Computed values

DD-PBE0 on HSE06 geometries predicts that a defect pair of an O vacancy and a substitutional Ge impurity at the Zr site (V<sub>O</sub>–Ge<sub>Zr</sub>) in monoclinic ZrO<sub>2</sub> (P2<sub>1</sub>/c) (charge state +1, total spin 1/2, O site with CN = 3 (avg. O–Zr 2.09 Å), point group ≈ C1) (remark: this charge is never the stable one) has a net spin on all the Ge atoms of 0.47 electrons, a net spin on all the O atoms of 0.49 electrons and a net spin on all the Zr atoms of 0.04 electrons. DD-PBE0 on HSE06 geometries gives a defect pair of H at an interstitial site and a lattice vacancy (H<sub>i</sub>–V<sub>Ge</sub>) in diamond-cubic Ge (Fd-3m) (lattice parameters fixed at measured values, defect charge 0, total spin 1/2, approximate point group Cs) (remark: probably depends on the cell's size; sensitive to the k-mesh) a net spin on all the Ge atoms of 0.97 electrons and a net spin on all the H atoms of 0.03 electrons. PBEsol on HSE06 geometries gives a substitutional Tc impurity at the Si site (Tc<sub>Si</sub>) in zinc-blende Si<sub>0.5</sub>Ge<sub>0.5</sub> (F-43m) (an ordered alloy, charge 0, spin 1/2, about D2d symmetry) (remark: another electronic state than HSE06's; not a gapped ground state in this method) a net spin on all the Ge atoms of 0.32 electrons, a net spin on all the Si atoms of 0.36 electrons and a net spin on all the Tc atoms of 0.33 electrons. r2SCAN on HSE06 geometries predicts that a substitutional Y impurity at the Ge site (Y<sub>Ge</sub>) in rutile GeO<sub>2</sub> (charge +1, S = 1, approximately C2v symmetry) has a net spin on all the Ge atoms of -0.06 electrons, a net spin on all the O atoms of 2.07 electrons and a net spin on all the Y atoms of -0.01 electrons.